First-principles data

PBEsol gives hexagonal Li2CuP [P63/mmc] a c33 of 98.95 GPa, a c44 of 33.91 GPa, a VRH Poisson's ratio of 0.201, a speed of sound (longitudinal, polycrystalline) of 6.196 km/s, an isotropic aggregate VS of 3.789 km/s and an elastic Debye temperature θD of 527.9 K.

PBEsol predicts that alpha-quartz BeF2 [P3121] has a c33 of 46.59 GPa, a c44 of 28.59 GPa, a VRH Poisson's ratio of 0.021, a speed of sound (longitudinal, polycrystalline) of 4.432 km/s, an isotropic aggregate VS of 3.099 km/s and an elastic Debye temperature θD of 444.0 K. Experiment gives BeF2 (amorphous) a Poisson's ratio of 0.147 (298 K) and a Debye temperature of 390 K (low-temperature limit).